With HSEsol, we obtain for LuScP$_2$O$_8$ (space group I$\bar{4}$m2, No. 119) (remark: doubtful: it includes the strain energy of another functional's geometry) an energy of mixing ΔE$_{mix}$ (reference states: LuPO$_4$ and ScPO$_4$, both in space group I41/amd) of 11.22 meV/atom.